Relaxed structures from a DFT study of Mo(PF3) adsorbed on Mo/Si-terminated tetragonal MoSi2(110)

They can include metastable forms and reference structures, such as a clean host or a free molecule. Learned potentials proposed many of the starting structures, and made any amorphous part.

A slab (F3Mo29PSi56), relaxed in rev-vdW-DF2 with the first 42 atoms held:
89
Lattice="12.0174 0 0 -6.0044 10.4182 0 0 0 25" pbc="T T F"
Si 10.746 0.245 6
Mo 8.155 0.744 6
Si 5.564 1.243 6
Si 3.021 1.733 6
Mo 0.43 2.232 6
Si 9.857 2.732 6
Si 7.314 3.222 6
Mo 4.723 3.721 6
Si 2.132 4.22 6
Si -0.411 4.71 6
Mo -3.002 5.209 6
Si 6.424 5.708 6
Si 3.881 6.198 6
Mo 1.29 6.697 6
Si -1.301 7.197 6
Si -3.844 7.686 6
Mo 5.583 8.186 6
Si 2.992 8.685 6
Si 0.449 9.175 6
Mo -2.142 9.674 6
Si -4.733 10.173 6
Mo 0 0 8.274
Si 9.426 0.499 8.274
Si 6.884 0.989 8.274
Mo 4.293 1.488 8.274
Si 1.702 1.988 8.274
Si -0.841 2.477 8.274
Mo 8.585 2.977 8.274
Si 5.994 3.476 8.274
Si 3.451 3.966 8.274
Mo 0.86 4.465 8.274
Si -1.731 4.964 8.274
Si 7.744 5.454 8.274
Mo 5.153 5.953 8.274
Si 2.562 6.452 8.274
Si 0.019 6.942 8.274
Mo -2.572 7.441 8.274
Si 6.854 7.941 8.274
Si 4.312 8.431 8.274
Mo 1.721 8.93 8.274
Si -0.871 9.429 8.274
Si -3.413 9.919 8.274
Mo 8.153 0.746 10.516
Mo 0.44 2.24 10.538
Mo 4.722 3.722 10.52
Si 2.136 4.229 10.53
Mo -3.003 5.212 10.549
Mo 1.293 6.707 10.512
Mo 5.58 8.173 10.509
Mo -2.144 9.688 10.501
Si 10.743 0.221 10.564
Si 5.561 1.248 10.562
Si 3.012 1.739 10.572
Si 9.852 2.748 10.568
Si 7.318 3.22 10.581
Si -0.426 4.721 10.607
Si 6.426 5.705 10.568
Si 3.872 6.2 10.574
Si -1.303 7.205 10.565
Si -3.846 7.694 10.562
Si 2.99 8.682 10.565
Si 0.443 9.188 10.557
Si -4.729 10.167 10.562
Mo 4.285 1.513 12.715
Si -0.935 2.212 12.736
Mo 5.138 5.938 12.714
Mo -2.579 7.5 12.714
Mo 1.698 8.932 12.708
Mo 6.03 10.355 12.717
Si 6.886 1.018 12.81
Mo 8.617 2.952 12.75
Si 5.976 3.478 12.821
Si 3.44 3.983 12.808
Mo 0.824 4.481 12.788
Si 0.033 6.986 12.81
Si 6.829 7.899 12.814
Si 4.333 8.408 12.82
Si -0.906 9.455 12.804
Si -3.392 9.96 12.815
Si 9.351 0.44 12.856
Si 1.665 1.995 12.899
Si 7.725 5.449 12.856
Si 2.511 6.464 12.854
Si -1.857 5.132 13.063
Mo -0.622 3.685 14.558
F 2.606 3.702 15.95
P 1.147 4.323 16.031
F 1.559 5.846 16.189
F 0.939 4.052 17.596

A slab (F3Mo29PSi56), relaxed in rev-vdW-DF2 with the first 42 atoms held:
89
Lattice="12.0174 0 0 -6.0044 10.4182 0 0 0 25" pbc="T T F"
Si 10.746 0.245 6
Mo 8.155 0.744 6
Si 5.564 1.243 6
Si 3.021 1.733 6
Mo 0.43 2.232 6
Si 9.857 2.732 6
Si 7.314 3.222 6
Mo 4.723 3.721 6
Si 2.132 4.22 6
Si -0.411 4.71 6
Mo -3.002 5.209 6
Si 6.424 5.708 6
Si 3.881 6.198 6
Mo 1.29 6.697 6
Si -1.301 7.197 6
Si -3.844 7.686 6
Mo 5.583 8.186 6
Si 2.992 8.685 6
Si 0.449 9.175 6
Mo -2.142 9.674 6
Si -4.733 10.173 6
Mo 0 0 8.274
Si 9.426 0.499 8.274
Si 6.884 0.989 8.274
Mo 4.293 1.488 8.274
Si 1.702 1.988 8.274
Si -0.841 2.477 8.274
Mo 8.585 2.977 8.274
Si 5.994 3.476 8.274
Si 3.451 3.966 8.274
Mo 0.86 4.465 8.274
Si -1.731 4.964 8.274
Si 7.744 5.454 8.274
Mo 5.153 5.953 8.274
Si 2.562 6.452 8.274
Si 0.019 6.942 8.274
Mo -2.572 7.441 8.274
Si 6.854 7.941 8.274
Si 4.312 8.431 8.274
Mo 1.721 8.93 8.274
Si -0.871 9.429 8.274
Si -3.413 9.919 8.274
Mo 8.156 0.742 10.549
Si 3.017 1.725 10.53
Mo 0.431 2.232 10.52
Mo 4.713 3.714 10.538
Mo -3.001 5.207 10.516
Mo 1.293 6.683 10.501
Mo 5.586 8.199 10.508
Mo -2.145 9.664 10.512
Si 10.744 0.249 10.568
Si 5.579 1.232 10.607
Si 9.852 2.733 10.581
Si 7.318 3.206 10.568
Si 2.141 4.214 10.572
Si -0.408 4.705 10.562
Si 6.427 5.732 10.564
Si 3.878 6.204 10.562
Si -1.295 7.184 10.557
Si -3.841 7.69 10.565
Si 2.995 8.677 10.563
Si 0.451 9.166 10.566
Si -4.724 10.172 10.574
Mo 0.015 0.016 12.714
Si 6.088 3.742 12.736
Mo 0.867 4.441 12.715
Mo 5.136 6.017 12.717
Mo -2.55 7.439 12.707
Mo 1.727 8.871 12.715
Mo 4.33 1.472 12.788
Si 1.713 1.97 12.809
Si -0.823 2.475 12.821
Mo 8.554 3.002 12.751
Si -1.734 4.935 12.809
Si 2.541 6.412 12.815
Si 0.054 6.916 12.803
Si 6.833 7.964 12.82
Si 4.338 8.473 12.814
Si -0.884 9.385 12.809
Si 9.445 0.505 12.856
Si 3.489 3.959 12.899
Si 7.819 5.513 12.856
Si -3.363 9.908 12.854
Si 7.011 0.819 13.07
Mo 5.775 2.269 14.559
P 4.009 1.621 16.032
F 2.55 2.24 15.955
F 3.601 0.097 16.184
F 4.218 1.887 17.598

A slab (F3Mo29PSi56), relaxed in rev-vdW-DF2 with the first 42 atoms held:
89
Lattice="12.0174 0 0 -6.0044 10.4182 0 0 0 25" pbc="T T F"
Si 10.746 0.245 6
Mo 8.155 0.744 6
Si 5.564 1.243 6
Si 3.021 1.733 6
Mo 0.43 2.232 6
Si 9.857 2.732 6
Si 7.314 3.222 6
Mo 4.723 3.721 6
Si 2.132 4.22 6
Si -0.411 4.71 6
Mo -3.002 5.209 6
Si 6.424 5.708 6
Si 3.881 6.198 6
Mo 1.29 6.697 6
Si -1.301 7.197 6
Si -3.844 7.686 6
Mo 5.583 8.186 6
Si 2.992 8.685 6
Si 0.449 9.175 6
Mo -2.142 9.674 6
Si -4.733 10.173 6
Mo 0 0 8.274
Si 9.426 0.499 8.274
Si 6.884 0.989 8.274
Mo 4.293 1.488 8.274
Si 1.702 1.988 8.274
Si -0.841 2.477 8.274
Mo 8.585 2.977 8.274
Si 5.994 3.476 8.274
Si 3.451 3.966 8.274
Mo 0.86 4.465 8.274
Si -1.731 4.964 8.274
Si 7.744 5.454 8.274
Mo 5.153 5.953 8.274
Si 2.562 6.452 8.274
Si 0.019 6.942 8.274
Mo -2.572 7.441 8.274
Si 6.854 7.941 8.274
Si 4.312 8.431 8.274
Mo 1.721 8.93 8.274
Si -0.871 9.429 8.274
Si -3.413 9.919 8.274
Mo 8.164 0.751 10.538
Mo 0.429 2.233 10.52
Si 9.861 2.74 10.53
Mo 4.722 3.723 10.549
Mo -2.999 5.219 10.512
Mo 1.287 6.684 10.508
Mo 5.581 8.2 10.501
Mo -2.144 9.676 10.516
Si 10.737 0.251 10.572
Si 5.56 1.259 10.568
Si 3.025 1.732 10.581
Si 7.299 3.233 10.607
Si 2.133 4.216 10.567
Si -0.42 4.711 10.574
Si 6.422 5.717 10.565
Si 3.879 6.206 10.563
Si -1.303 7.193 10.565
Si -3.85 7.699 10.557
Si 2.996 8.679 10.562
Si 0.446 9.151 10.564
Si -4.736 10.177 10.562
Mo -0.007 0.024 12.715
Si 6.79 0.723 12.735
Mo 0.845 4.449 12.714
Mo 5.146 6.012 12.714
Mo -2.595 7.444 12.707
Mo 1.737 8.867 12.717
Mo 4.324 1.463 12.751
Si 1.683 1.989 12.821
Si -0.853 2.494 12.809
Mo 8.548 2.993 12.788
Si 7.757 5.498 12.81
Si 2.536 6.411 12.814
Si 0.04 6.919 12.82
Si 6.819 7.967 12.804
Si 4.333 8.471 12.815
Si -3.411 9.948 12.81
Si 9.389 0.506 12.898
Si 3.433 3.96 12.856
Si -1.781 4.975 12.855
Si -0.946 9.37 12.856
Si 5.867 3.645 13.068
Mo 7.104 2.194 14.558
F 10.329 2.212 15.951
P 8.871 2.835 16.03
F 9.285 4.357 16.187
F 8.662 2.565 17.595

A slab (F3Mo29PSi56), relaxed in rev-vdW-DF2 with the first 42 atoms held:
89
Lattice="12.0174 0 0 -6.0044 10.4182 0 0 0 25" pbc="T T F"
Si 10.746 0.245 6
Mo 8.155 0.744 6
Si 5.564 1.243 6
Si 3.021 1.733 6
Mo 0.43 2.232 6
Si 9.857 2.732 6
Si 7.314 3.222 6
Mo 4.723 3.721 6
Si 2.132 4.22 6
Si -0.411 4.71 6
Mo -3.002 5.209 6
Si 6.424 5.708 6
Si 3.881 6.198 6
Mo 1.29 6.697 6
Si -1.301 7.197 6
Si -3.844 7.686 6
Mo 5.583 8.186 6
Si 2.992 8.685 6
Si 0.449 9.175 6
Mo -2.142 9.674 6
Si -4.733 10.173 6
Mo 0 0 8.274
Si 9.426 0.499 8.274
Si 6.884 0.989 8.274
Mo 4.293 1.488 8.274
Si 1.702 1.988 8.274
Si -0.841 2.477 8.274
Mo 8.585 2.977 8.274
Si 5.994 3.476 8.274
Si 3.451 3.966 8.274
Mo 0.86 4.465 8.274
Si -1.731 4.964 8.274
Si 7.744 5.454 8.274
Mo 5.153 5.953 8.274
Si 2.562 6.452 8.274
Si 0.019 6.942 8.274
Mo -2.572 7.441 8.274
Si 6.854 7.941 8.274
Si 4.312 8.431 8.274
Mo 1.721 8.93 8.274
Si -0.871 9.429 8.274
Si -3.413 9.919 8.274
Mo 8.158 0.742 10.511
Mo 0.429 2.233 10.514
Mo 4.721 3.722 10.502
Mo 9.016 5.198 10.511
Mo 1.285 6.699 10.521
Si -1.299 7.188 10.528
Mo -2.137 9.664 10.537
Si 10.75 0.244 10.578
Si 5.57 1.243 10.56
Si 3.022 1.753 10.562
Si 9.858 2.728 10.56
Si 7.309 3.213 10.56
Si 2.128 4.227 10.566
Si -0.421 4.708 10.573
Si 6.425 5.704 10.566
Si 3.873 6.194 10.565
Si -3.859 7.682 10.608
Mo 5.579 8.182 10.55
Si 2.99 8.685 10.573
Si 0.444 9.177 10.571
Si -4.744 10.16 10.57
Mo 0.028 0.01 12.75
Mo 4.322 1.529 12.707
Mo 8.588 2.969 12.711
Mo 0.842 4.478 12.716
Mo 5.13 5.909 12.709
Mo 1.702 8.937 12.718
Si -3.408 10.189 12.746
Si 9.408 0.506 12.809
Si 6.897 0.981 12.816
Si -0.84 2.459 12.81
Si 5.981 3.492 12.806
Si 3.46 3.953 12.813
Si -1.77 4.98 12.84
Si 7.752 5.401 12.813
Si 2.52 6.453 12.837
Si 0.013 6.943 12.815
Mo -2.608 7.443 12.792
Si 1.645 2.063 12.853
Si 4.281 8.426 12.863
Si -0.898 9.441 12.884
Si 6.669 7.84 13.047
Mo -3.671 8.7 14.564
P -2.237 7.478 16.033
F -0.655 7.558 15.953
F -2.378 5.906 16.18
F -2.34 7.793 17.6

A slab (F3Mo29PSi56), relaxed in rev-vdW-DF2 with the first 42 atoms held:
89
Lattice="12.0174 0 0 -6.0044 10.4182 0 0 0 25" pbc="T T F"
Si 10.746 0.245 6
Mo 8.155 0.744 6
Si 5.564 1.243 6
Si 3.021 1.733 6
Mo 0.43 2.232 6
Si 9.857 2.732 6
Si 7.314 3.222 6
Mo 4.723 3.721 6
Si 2.132 4.22 6
Si -0.411 4.71 6
Mo -3.002 5.209 6
Si 6.424 5.708 6
Si 3.881 6.198 6
Mo 1.29 6.697 6
Si -1.301 7.197 6
Si -3.844 7.686 6
Mo 5.583 8.186 6
Si 2.992 8.685 6
Si 0.449 9.175 6
Mo -2.142 9.674 6
Si -4.733 10.173 6
Mo 0 0 8.274
Si 9.426 0.499 8.274
Si 6.884 0.989 8.274
Mo 4.293 1.488 8.274
Si 1.702 1.988 8.274
Si -0.841 2.477 8.274
Mo 8.585 2.977 8.274
Si 5.994 3.476 8.274
Si 3.451 3.966 8.274
Mo 0.86 4.465 8.274
Si -1.731 4.964 8.274
Si 7.744 5.454 8.274
Mo 5.153 5.953 8.274
Si 2.562 6.452 8.274
Si 0.019 6.942 8.274
Mo -2.572 7.441 8.274
Si 6.854 7.941 8.274
Si 4.312 8.431 8.274
Mo 1.721 8.93 8.274
Si -0.871 9.429 8.274
Si -3.413 9.919 8.274
Mo 8.139 0.726 10.543
Mo 0.428 2.226 10.549
Mo 4.728 3.718 10.5
Mo -3.001 5.208 10.515
Mo 1.294 6.718 10.526
Mo 5.589 8.173 10.511
Si 3.011 8.665 10.542
Si 0.424 9.172 10.546
Mo -2.151 9.678 10.525
Si -4.725 10.165 10.536
Si 10.748 0.242 10.572
Si 5.561 1.244 10.574
Si 3.017 1.742 10.569
Si 9.865 2.737 10.609
Si 7.318 3.22 10.573
Si 2.138 4.22 10.556
Si -0.407 4.725 10.569
Si 6.433 5.703 10.558
Si 3.88 6.184 10.565
Si -1.303 7.2 10.575
Si -3.852 7.681 10.575
Si 9.301 0.4 12.749
Mo 4.284 1.501 12.713
Mo 0.903 4.519 12.704
Mo 5.167 5.938 12.703
Mo -2.59 7.445 12.715
Mo 11.951 0.026 12.773
Mo 8.602 2.955 12.757
Si 5.985 3.487 12.804
Si 3.471 3.963 12.802
Si -1.778 5.017 12.842
Si 7.752 5.42 12.815
Si 2.568 6.455 12.836
Si 0.023 6.921 12.844
Si 4.347 8.35 12.842
Mo 1.715 8.902 12.775
Si -0.921 9.438 12.836
Si -3.422 9.911 12.843
Si 6.837 1.008 12.882
Si 1.699 1.986 12.856
Si -0.78 2.733 12.943
Si 6.828 7.977 12.855
Mo 10.646 1.092 14.522
P 1.864 9.089 15.075
F 3.038 10.068 15.777
F 2.21 7.864 16.033
F 0.703 9.687 15.987
